We ran HSE06 on the lanthanum bismuth sulfide La$_{3}$BiS$_{6}$ [P2$_{1}$/m, monoclinic] and found that its calculated direct gap E$_{g}$^dir is 1.79 eV.
When L10 MnRh [P4/mmm, tetragonal] is calculated with PBE, the mass density is 9.82 g/cm3, the energy above the lowest-energy combination of other phases is -117 meV atom⁻¹, the cohesive energy per atom is 5.07 eV per atom and the density of states at the Fermi energy is 0.67 per eV per atom.